compound, system, functional, remark, ΔE_B(Ni 2p3/2) relative to the substrate line [eV]
clean NiSi(010) surface (indexed in Pnma with b as the shortest axis), "surface Ni atom (bonded to 4 Si, and to Cl of the adsorbate; 0.2 Å above the adsorbate-free surface's top heavy atom) beside intact adsorbed InCl3, adsorbed at an areal density of 0.89/nm²", RPBE ΔSCF on r2SCAN+rVV10 geometries, "its lab check passed, but had no case like this; the thin slab distorts; the surface is metastable, as it has a lower form; partly dissociated, with a bond stretched by over 18%; at best metastable, as a reacted form is lower", -0.81